* CuInP4Si2 in I-4: DFT (r2SCAN) net magnetic moment μ 0.00 μ_B/atom
* Al2N2Sc3 in I4/mmm: DFT (r2SCAN) (remark: the magnetic order is undecided) net magnetic moment μ 0.00 μ_B/atom
* GaKLa2Se5 in I4/mcm: hybrid DFT (HSE06) net magnetic moment μ 0.00 μ_B/atom
* LuPd2Sc in Fm-3m: DFT (r2SCAN) net magnetic moment μ 0.00 μ_B/atom